Simulation summary

Formula; System; Method; Remark; Transition level above valence band of Si (+1/0) [eV]; Transition level above valence band of Si (+1/-1) [eV]
interstitial H atom near the interface of a HfSiO4 layer on Si(001); 0.6 Å into the Si from interface 1, the upper (001) face of Si against HfSiO4, bonded to 1 O at charge +1, bonded to 2 Hf at charge -1; r2SCAN meta-GGA; "one site in one model; one charge is only metastable; its depth differs with its charge; the same calculation in HSE06 missed its lab check"; 1.51; 0.85